First-principles data

Formula & Method & Reaction entropy at 298 K and 1 bar [J/(mol K)] & Zero-point contribution to the reaction enthalpy [kJ/mol] \\
\hline
the gas-phase insertion SiF4 + SiCl2 → SiCl2FSiF3 & ωB97X-D3(BJ) & -146.0 & 5.0 \\
gas-phase ligand-exchange reaction WCl6 + AlH(CH3)2 → WHCl5 + Al(CH3)2Cl & ωB97X-D3(BJ) & 32.8 & 7.9 \\